First-principles data

orthorhombic ordered BaTe0.8Se0.2 (Immm), evaluated at temperature T = 600 K / r2SCAN+rVV10 / lattice thermal conductivity (kL): 2.1 W m⁻¹ K⁻¹ / monoisotopic lattice thermal conductivity: 2.1 W m⁻¹ K⁻¹ / κph with boundary scattering for 100 nm grains: 1.7 W m⁻¹ K⁻¹ / thermal diffusivity of the lattice: 2.1 mm²/s / volumetric heat capacity at constant volume: 0.99 MJ/(m³ K) / heat-capacity-weighted relative anharmonic linewidth (% of phonon frequency): 3.2
2H-MoSe2, evaluated at temperature T = 600 K / r2SCAN+rVV10 / lattice thermal conductivity (kL): 16 W m⁻¹ K⁻¹ / monoisotopic lattice thermal conductivity: 17 W m⁻¹ K⁻¹ / κph with boundary scattering for 100 nm grains: 9.2 W m⁻¹ K⁻¹ / thermal diffusivity of the lattice: 8.2 mm²/s / volumetric heat capacity at constant volume: 1.94 MJ/(m³ K) / heat-capacity-weighted relative anharmonic linewidth (% of phonon frequency): 0.72
monoclinic La2NSeF (C2/m), evaluated at temperature T = 300 K / r²SCAN / a-axis lattice thermal conductivity: 2.1 W m⁻¹ K⁻¹ / LTC along the b-axis: 5.1 W m⁻¹ K⁻¹ / lattice thermal conductivity along the c axis: 2.7 W m⁻¹ K⁻¹
La2N2S (C2/c), at 600 K / r²SCAN / lattice thermal conductivity (kL): 1.7 W m⁻¹ K⁻¹ / monoisotopic lattice thermal conductivity: 1.7 W m⁻¹ K⁻¹ / κph with boundary scattering for 100 nm grains: 1.4 W m⁻¹ K⁻¹ / thermal diffusivity of the lattice: 0.85 mm²/s / volumetric heat capacity at constant volume: 2.05 MJ/(m³ K) / heat-capacity-weighted relative anharmonic linewidth (% of phonon frequency): 5.5